Simulation summary

Within WC, HgO2 in Pa-3 (pressurized to 5 GPa) is found to have a density of states N(E) averaged over approximately EF ± 0.4 eV of 0.282 states/eV per atom.

Within r2SCAN+D3(BJ), Ga2InPtLa in F222 is found to have a density of states N(E) averaged over approximately EF ± 0.4 eV of 0.436 states/eV per atom.